| crystal | system | theory | remark | result |
|---|---|---|---|---|
| (0001)-oriented β-Si$_3$N$_4$ with 6.0 NH$_2$ and 6.0 NH surface species per nm² | band of the twist of NH2 bonded to Hf and Si (the higher in wavenumber of 2 such; one mode per cell) at the reacting site after the step N-H* + N-HfCl3* → (N)2HfCl2* + HCl (earlier: HfCl4 binds at N-H and loses Cl as HCl), 1.5 nm² supercell | rev-vdW-DF2 | not checked against measurements; the product may have lower forms | absolute IR intensity A per cell (E-field perpendicular to the surface) 6.4 km/mol |
| amorphous In-Ga-Zn-O (In:Ga:Zn = 1:2:1) | In atom (bonded to 5 O at 2.07 to 2.29 Å), sample 8, generated by quenching, no defect introduced | r2SCAN with semicore states | such values missed their lab check, which had only other elements; a learned potential made the glass | ¹¹⁵In quadrupolar coupling constant C_Q 420 MHz |